{"formula": "Y-Fe-Al compound Y2Fe3Al", "sg": "R-3m, rhombohedral", "case": "substitutional zirconium impurity at the yttrium site (Zr_Y), 1-in-8 replacement", "xc": "r²SCAN", "electronic density of states near the Fermi level (within about 0.4 eV) [states/eV per atom]": 0.902, "DOS spin polarization near EF [%]": -37.19, "net spin magnetization integrated over the cell [μ_B]": 18, "max. atomic spin moment ms [μ_B]": 2.164}
{"formula": "B20 NiSi", "sg": "P2_13, cubic", "case": "substitutional gallium impurity at the silicon site (Ga_Si), doped with 6.25% gallium", "xc": "GGA-PBEsol", "electronic density of states near the Fermi level (within about 0.4 eV) [states/eV per atom]": 0.341}
{"formula": "Y-Ag-Al-Ga compound Y6Ag4AlGa", "sg": "I4/mmm, tetragonal", "xc": "r2SCAN+rVV10", "electronic density of states near the Fermi level (within about 0.4 eV) [states/eV per atom]": 0.623, "mixing energy relative to Y3Ag2Al and Y3Ag2Ga in the P4/mmm structure [meV/atom]": 3.523}
{"formula": "Nb2RuAl3", "sg": "P63/mmc", "xc": "optB88-vdW", "electronic density of states near the Fermi level (within about 0.4 eV) [states/eV per atom]": 0.675}
{"formula": "Ag-Zn-Ga compound Ag6ZnGa", "sg": "P4/mmm, tetragonal", "xc": "HSE", "electronic density of states near the Fermi level (within about 0.4 eV) [states/eV per atom]": 0.245}
{"formula": "Ta", "sg": "Im-3m", "xc": "r²SCAN", "electronic density of states near the Fermi level (within about 0.4 eV) [states/eV per atom]": 1.286}
{"formula": "AsLa4Te3", "sg": "R-3m, rhombohedral", "case": "neutral missing tellurium atom (V_Te) (site 1 of 2), 32-site supercell", "xc": "r²SCAN", "electronic density of states near the Fermi level (within about 0.4 eV) [states/eV per atom]": 0.603}
{"formula": "CaCu2O3", "sg": "Pmmn", "case": "F substituting for O (4-fold site), 1 in 24", "xc": "GGA-PBEsol", "electronic density of states near the Fermi level (within about 0.4 eV) [states/eV per atom]": 0.306}
{"formula": "barium copper oxide Ba2CuO3", "sg": "Immm, orthorhombic", "case": "substitutional tantalum impurity at the copper site (Ta_Cu), 1-in-5 replacement", "xc": "vdW-DF3-opt2", "electronic density of states near the Fermi level (within about 0.4 eV) [states/eV per atom]": 0.164}
{"formula": "hafnium gallium nitride Hf2GaN", "sg": "P6_3/mmc, hexagonal", "case": "neutral interstitial oxygen (O_i), 32-site supercell", "xc": "r²SCAN", "electronic density of states near the Fermi level (within about 0.4 eV) [states/eV per atom]": 0.285}
{"formula": "V6RhCu", "sg": "Pm-3", "xc": "HSE", "electronic density of states near the Fermi level (within about 0.4 eV) [states/eV per atom]": 0.693}
{"formula": "calcium iridium gallium silicide Ca2Ir2GaSi", "sg": "P4mm, tetragonal", "case": "substitutional sodium impurity at the calcium site (Na_Ca) (8-fold site), 1-in-8 replacement", "xc": "SOGGA", "electronic density of states near the Fermi level (within about 0.4 eV) [states/eV per atom]": 0.381}